Simulation summary

At the DD-PBE0 on HSE06 geometries level, an Os-for-Hf substitution (Os(Hf)) in monoclinic HfO2 (0 charge state, S = 1, near-C1 symmetry) shows a summed spin population Σρ(Hf) of 0.03 electrons, a summed spin population Σρ(O) of 0.45 electrons and a summed spin population Σρ(Os) of 1.52 electrons.